- rock salt NaI (110), film thickness 9.1 Å: HSE06 electron affinity χ 2.1 eV [measured: NaI (Fm-3m): electron affinity 1.5 eV]
- rutile GeO2 (110), film thickness 6.3 Å: LDA electron affinity χ 6.7 eV
- La2 O2 Se1 (11-20) [P-3m1, no. 164], film thickness 6.1 Å: HSE06@PBE electron affinity χ 1.5 eV
- wurtzite CdSe (10-10), film thickness 15.2 Å: PBE electron affinity χ 4.7 eV [measured: CdSe (hexagonal, P63mc): electron affinity 4.95 eV]
- ScAlSe3 [P3m1], sheet, 1 layer: rSCAN (remark: doubtful) electron affinity χ 3.1 eV
- In6Se5S [Cm], sheet, 1 layer: LDA (remark: doubtful) electron affinity χ 4.6 eV
- Ca1 Cl2, slab model of the (111) surface, approx. thickness 8 Å, Br instead of the outermost Cl: PBEsol electron affinity χ 2.5 eV
- rutile TiO2 [P42/mnm], (001) surface, 8.8 Å film: r2SCAN electron affinity χ 3.7 eV [measured: TiO2 (rutile, P42/mnm): electron affinity 3.9 eV (approximate)]
- Nb1 Re1 S6 W1, ultrathin sheet: PBE electron affinity χ 4.4 eV
- Ga2 Te5 (100) [I4/m, no. 87], film thickness 11.8 Å: PBE electron affinity χ 4.3 eV
- IrSbTe [Pca21], (100) surface, 12.8 Å film: PBEsol electron affinity χ 4.7 eV
- Al1 As1 Ga1 Sb1 (11-20) [P3m1, no. 156], film thickness 8.3 Å: PBE electron affinity χ 4.0 eV